Sc₆YGaN₈ (C2) was studied in r2SCAN, where its E_f equals -1.87 eV per atom.
Sr₂Zn₃Ga₄Pb (P-4m2) (+1.6% uniaxial strain along [110], other dimensions held) was studied in r2SCAN, where its mean distance to the closest neighbouring atom equals 2.759 Å, its minimum first-shell distance around Sr equals 3.373 Å and its longest Sr–neighbour distance in the first coordination sphere equals 3.992 Å.